compound  case  method  shortest bond length between an H atom of the adsorbate and an Mo atom of the surface [angstrom]
atomic H adsorbed on Mo(110), with half a layer of O in threefold hollows (2×1)  coverage 0.89 per nm²  r2SCAN+rVV10  1.87